First-principles data

Crystal	Symmetry	Method	Theoretical electronic band gap [eV]
GdPaO4	Pmmn	HSE06	4.56